Within r²SCAN+rVV10, PtHf₂S₅ [P-3m1] is found to have a net magnetic moment μ of 0.0 Bohr magnetons per atom.
Y2Mn2O5 [C2/m] was studied in r²SCAN+U, where its net magnetic moment μ equals 0.0 Bohr magnetons per atom.
ThCuAsSe [Pnma] was studied in HSE06, where its computed minimum vertical gap between the valence and conduction bands equals 0.43 eV and its computed SOC-corrected band gap equals 0.34 eV.
Within r2SCAN, Co₈Ni₆Pd₃Cu₁₁ [P4/mmm] is found to have a heat of formation of 0.0 eV atom⁻¹.
MoMn3AlAs4 [P21/m] was studied in r²SCAN+rVV10, where its heat of formation equals -0.4 eV atom⁻¹.
Zn₃Fe₂Al₄Te₁₂ [I-42m] was studied in HSE06, where its computed Eg equals 1.2 eV.
La₂VTe₄ [C2/m] was studied in r²SCAN+rVV10 (remark: the magnetic order is undecided), where its largest site-resolved magnetic moment equals 2.40 μ_B, its saturation magnetization equals 0.00 T, its abs(P(EF)) equals 76 % and its energy advantage of parallel spin alignment over the best alternative arrangement equals -126 meV per magnetic atom.
Within r2SCAN, Zr₃TaRe₄ [Im-3m] is found to have a volume of 17 A^3/atom.